DFT results

Formula, Symmetry, Theory, Reflectance (450 nm) [%], Reflectance (550 nm) [%], Reflectance (633 nm) [%], Reflectance (650 nm) [%]
tetragonal Ge2IrLaPd, P4/nmm, DFT-r2SCAN, 39, 43, 54, 57
Y4GaSe3, Cmmm, DFT-r2SCAN, 29, 33, 39, 40
orthorhombic ScSe4Y2, Imma, r2SCAN+rVV10, 29, 19, 14, 14
orthorhombic Ga4PtRhSc2, Amm2, DFT-r2SCAN, 49, 49, 55, 56
tetragonal BaIn5Pd, P4/mmm, DFT-r2SCAN, 66, 70, 74, 74
Sc2IrAu, P4/mmm, DFT-r2SCAN, 32, 41, 52, 54
tetragonal GeMg3Rh4, P4/mmm, DFT-r2SCAN, 50, 55, 56, 56
BaPt6Sb4, I-42m, DFT-r2SCAN, 48, 52, 53, 53
orthorhombic DyGeIr, Pnma, DFT-r2SCAN, 41, 42, 41, 43
orthorhombic MgY5Zn6, Immm, DFT-r2SCAN, 53, 49, 50, 50
AcRhSbO, P4/nmm, DFT-r2SCAN, 29, 39, 42, 40
monoclinic AsBa2BiGa, P2_1/m, r2SCAN+rVV10, 37, 30, 31, 31
monoclinic Pt2Sc3Si4, C2/m, DFT-r2SCAN, 47, 52, 55, 55
Ag2In5, I4/mmm, DFT-r2SCAN, 89, 89, 89, 89
La8P3Se5, R-3m, r2SCAN+rVV10, 25, 17, 8, 7
Tb3Au3Ga8, Immm, DFT-r2SCAN, 61, 63, 62, 62